First-principles data

According to r²SCAN with HSE06 band edges, VNi3 on c-BN(001) (remark: this method failed its lab check) has an electron barrier of 3.84 eV and a hole barrier of 1.94 eV.

At the r²SCAN+rVV10 with HSE06 band edges level, rhombohedral B (10-11) with a cubic RuAl (111) overlayer (remark: this method failed a lab check: a barrier's change between two metals on one substrate) shows an electron barrier of 1.37 eV and a hole barrier of 0.69 eV.

According to r²SCAN+rVV10 with HSE06 band edges, C2/m Nb6C5(110) on P4/nmm TmOI(001) (remark: this method failed a lab check: a barrier's change between two metals on one substrate; 4f levels left out) has an electron barrier of 0.55 eV and a hole barrier of 3.46 eV.

At the r²SCAN+rVV10 with HSE06 band edges level, Fe (110) on a diamond-type C (001) substrate shows an electron barrier of 4.08 eV.

According to HSE, the interface of Pt(001) on GaAs(001) (remark: an idealized interface; the same calculation in r2SCAN failed its lab check on Si and Ge) has an electron barrier of 0.84 eV and a hole barrier of 0.51 eV.

According to r²SCAN+rVV10 with HSE06 band edges, P42/mnm RuO2(110) on Fm-3m K2PdCl6(100) (remark: this method failed a lab check: a barrier's change between two metals on one substrate) has an electron barrier of 0.37 eV and a hole barrier of 1.77 eV.

At the r²SCAN+rVV10 with HSE06 band edges level, C2/c Cu6Sn5(100) on Amm2 BaTiO3(010) (remark: this method failed a lab check: a barrier's change between two metals on one substrate) shows an electron barrier of 0.17 eV and a hole barrier of 3.35 eV.

According to r²SCAN with HSE06 band edges, the ScPd/SiGe (110) contact (remark: this method failed its lab check) has an electron barrier of 0.57 eV and a hole barrier of 0.47 eV.